First-principles data

When tetragonal LaCo9Ge4 (space group I4/mcm, No. 140) is calculated with r2SCAN, the magnetisation is 0.83 T and the spin polarisation at Fermi level is -23 %.